Computed values

| formula | system | functional | remark | resistivity from phonon scattering [μΩ cm] | resistivity added by wall scattering (10 nm wide trench) [μΩ cm] | resistivity added by wall scattering (20 nm wide trench) [μΩ cm] |
|---|---|---|---|---|---|---|
| polycrystalline C11b MoSi2 interconnect line with no liner | aspect ratio 2, 295 K, diffuse walls, grain length = line width | r2SCAN + a Boltzmann-Landauer line model | not checked against measurements; some of the line model's inputs missed their lab checks | 16.1 | 45.6 | 22.5 |